{"formula": "bare Ru(0001) slab", "case": "reaction Ru(dmpd)2 → C14H21Ru* + H* (by C-H scission; Ru(dmpd)2 = bis(2,4-dimethylpentadienyl)ruthenium) at a full inhibitor layer of butanethiol (bound by BuSH → C4H9S* + ½ H2; 5.7 per nm²), A = 1.57 nm² per cell", "xc": "r²SCAN+rVV10", "remark": "not checked against measurements; a surface atom is drawn up, over an unknown barrier; from a constrained structure, not a true saddle", "E_TS relative to the separated reactants [eV]": 5.80, "reaction barrier from the adsorbed state [eV]": 6.35, "ΔE‡ shift of the TS level by the inhibitor (inhibited − uninhibited, best site on each) [eV]": 9.45}
{"formula": "bare Al(111)", "case": "surface Al atom (bonded to 6 Al, and to F of the adsorbate; 0.3 Å above the adsorbate-free surface's top heavy atom; one of 2 alike) beside reacted WF6 (split into F5W (on Al) and F (on Al)), coverage 0.91 per nm²", "xc": "RPBE ΔSCF on r²SCAN+rVV10 geometries", "remark": "its lab check passed, but had no case like this; other products may be lower", "aluminum 2p3/2 electron binding energy below the Fermi level after calibration against a single experimental peak [eV]": 73.18, "aluminum 2p3/2 core-electron binding energy shift (ΔCEBE) from the same level in the substrate [eV]": 0.54}